compound	system	method	remark	isotropic hyperfine constant A_iso of ¹¹⁵In [MHz]	¹¹⁵In hyperfine coupling tensor principal component (smallest in magnitude) [MHz]	¹¹⁵In hyperfine coupling tensor principal component (intermediate in magnitude) [MHz]	largest-magnitude eigenvalue of the In-115 hyperfine matrix [MHz]
amorphous In-Ga-Zn oxide (In:Ga:Zn = 1:4:1)	In atom (neighbours O at 2.11, 2.14, 2.19, 2.21, 2.33 and 2.45 Å; nearest metal Ga at 3.04 Å; 4.19 Å from the defect) at an O vacancy holding one H (charge 0; as H on metal; the missing O was bonded to 2 Ga and 1 Zn; nearest metals Ga at 1.8 Å, Ga at 1.9 Å, Zn at 2.1 Å, Zn at 3.5 Å and In at 3.7 Å)	HSE06 on r²SCAN geometries	not checked against measurements; a learned potential made the glass; it may ionize in a larger cell; this method's Ga and In couplings were 30 to 70% too small in two measured radicals; the isotropic part lacks core polarization; this form is never the stable one in HSE06	53.0	52.3	52.5	54.1
InGaZnO4 in a low-density amorphous state at 5.24 g/cm³	In atom (neighbours O at 2.11, 2.15, 2.16, 2.19, 2.27 and 2.35 Å; nearest metal In at 3.14 Å; 4.57 Å from the defect) at an O vacancy holding one H (charge 0; as H on metal; the missing O was bonded to 2 In and 2 Zn; nearest metals Zn at 1.8 Å, Zn at 2.0 Å, Ga at 3.3 Å, In at 3.3 Å and In at 3.4 Å)	LAK on r²SCAN geometries	not checked against measurements; a learned potential made the glass; it may ionize in a larger cell; the isotropic part lacks core polarization; this form is never the stable one in HSE06	104	102	103	106
a-In–Ga–Zn–O with cation ratio In:Ga:Zn = 1:1:2	In atom (neighbours O at 2.09, 2.12, 2.14, 2.16 and 2.37 Å; nearest metal Ga at 3.08 Å; 4.77 Å from the defect) at an O vacancy with one H 4.7 Å away (charge 0; as H on metal; the missing O was bonded to 1 In and 2 Zn; the metals nearest to the vacant site are In at 1.6 Å, Zn at 2.2 Å, Zn at 2.4 Å, Zn at 3.1 Å and Ga at 3.4 Å)	HSE06 on r²SCAN geometries	not checked against measurements; a learned potential made the glass; it may ionize in a larger cell; this method's Ga and In couplings were 30 to 70% too small in two measured radicals; the isotropic part lacks core polarization; this form is never the stable one in HSE06	256	252	252	265
a-In–Ga–Zn–O with cation ratio In:Ga:Zn = 5:1:6	In atom (neighbours O at 2.09, 2.18, 2.19 and 2.27 Å; nearest metal Zn at 3.03 Å; 1.96 Å from the defect) with the most spin in its sphere at an O vacancy with one H 3.5 Å away (charge 0; as H on metal; the missing O was bonded to 3 In; the metals nearest to the vacant site are In at 2.0 Å, In at 2.3 Å, In at 2.5 Å, In at 2.8 Å and Zn at 3.4 Å)	HSE06 on r²SCAN geometries	not checked against measurements; a learned potential made the glass; it may ionize in a larger cell; this method's Ga and In couplings were 30 to 70% too small in two measured radicals; the isotropic part lacks core polarization; this form is never the stable one in HSE06	3025	2944	2950	3182
amorphous oxide of In and Ga in the atomic ratio 1:2	In atom (neighbours O at 2.04, 2.13, 2.15 and 2.21 Å; nearest metal In at 3.14 Å; 3.73 Å from the defect) with the most spin in its sphere at an O vacancy holding one H (charge 0; as H on metal; the missing O was bonded to 4 In; nearest metals In at 2.0 Å, In at 2.3 Å, In at 2.4 Å, Ga at 3.4 Å and Ga at 3.6 Å)	r2SCAN	not checked against measurements; a learned potential made the glass; it may ionize in a larger cell; this method's Ga and In couplings were 30 to 70% too small in two measured radicals; the isotropic part lacks core polarization; this form is never the stable one in HSE06	3064	3048	3051	3092
amorphous In-Ga-Zn oxide (In:Ga:Zn = 3:1:1)	In atom (neighbours O at 2.14, 2.17, 2.24, 2.26 and 2.28 Å; H at 1.83 Å; nearest metal Ga at 3.01 Å; 1.83 Å from the defect) at an O vacancy holding one H (charge 0; as H on metal; the missing O was bonded to 3 In; nearest metals In at 2.0 Å, In at 2.1 Å, In at 2.1 Å, Ga at 3.5 Å and In at 3.8 Å)	LAK on r²SCAN geometries	not checked against measurements; a learned potential made the glass; it may ionize in a larger cell; the isotropic part lacks core polarization; this form is never the stable one in HSE06	146	134	137	167
a-In–Ga–Zn–O with cation ratio In:Ga:Zn = 2:1:2	In atom (neighbours O at 2.06, 2.13, 2.16, 2.17 and 2.25 Å; nearest metal Zn at 3.05 Å; 5.23 Å from the defect) at an O vacancy holding one H (charge 0; as H on metal; the missing O was bonded to 2 Ga and 1 Zn; nearest metals Ga at 1.7 Å, Zn at 1.9 Å, Ga at 2.3 Å, Zn at 3.0 Å and In at 3.4 Å)	HSE06 on r²SCAN geometries	not checked against measurements; a learned potential made the glass; it may ionize in a larger cell; this method's Ga and In couplings were 30 to 70% too small in two measured radicals; the isotropic part lacks core polarization; this form is never the stable one in HSE06	171	170	170	172
amorphous In-Zn oxide (In:Zn = 5:1)	In atom (neighbours O at 2.03, 2.08, 2.10, 2.13 and 2.23 Å; nearest metal In at 3.26 Å; 2.76 Å from the defect) at interstitial H (charge 0; as H on metal; nearest metals Zn at 1.8 Å, In at 2.2 Å, In at 2.8 Å, In at 3.0 Å and Zn at 3.1 Å)	HSE06 on r²SCAN geometries	a learned potential made the glass; the structure isn't a minimum in HSE06; this method's Ga and In couplings were 30 to 70% too small in two measured radicals; the isotropic part lacks core polarization; this form is never the stable one in HSE06	-44.7	-43.8	-45.2	-45.2
amorphous In-Ga-Zn oxide (In:Ga:Zn = 4:1:1)	In atom (neighbours O at 2.02, 2.04, 2.08 and 2.12 Å; nearest metal In at 3.31 Å; 2.71 Å from the defect) at an O vacancy (charge +1; the missing O was bonded to 2 In, 1 Ga and 1 Zn; nearest metals Zn at 1.9 Å, Ga at 2.0 Å, In at 2.5 Å, In at 2.7 Å and Ga at 3.2 Å)	LAK on r²SCAN geometries	not checked against measurements; a learned potential made the glass; the structure isn't a minimum in HSE06; the isotropic part lacks core polarization; this form is never the stable one in HSE06	-31.6	-30.4	-30.8	-33.5
amorphous In-Ga-Zn oxide (In:Ga:Zn = 2:3:1)	In atom (neighbours O at 2.05, 2.09, 2.13, 2.15 and 2.16 Å; nearest metal Zn at 3.03 Å; 2.49 Å from the defect) at an O vacancy holding one H (charge 0; as H on metal; the missing O was bonded to 1 In and 2 Ga; nearest metals Ga at 1.8 Å, Ga at 2.0 Å, In at 2.5 Å, In at 2.6 Å and Ga at 3.5 Å)	LAK on r²SCAN geometries	not checked against measurements; a learned potential made the glass; it may ionize in a larger cell; the isotropic part lacks core polarization; this form is never the stable one in HSE06	128	127	127	130
a-In–Ga–Zn–O with cation ratio In:Ga:Zn = 2:1:1	In atom (neighbours O at 2.10, 2.19, 2.20, 2.21 and 2.28 Å; H at 2.01 Å; nearest metal Zn at 3.17 Å; 2.01 Å from the defect) at an O vacancy holding one H (charge 0; as H on metal; the missing O was bonded to 3 In and 1 Zn; nearest metals In at 2.0 Å, In at 2.1 Å, In at 2.4 Å, Zn at 2.5 Å and Zn at 3.5 Å)	LAK on r²SCAN geometries	not checked against measurements; a learned potential made the glass; it may ionize in a larger cell; the isotropic part lacks core polarization; this form is never the stable one in HSE06	635	608	611	686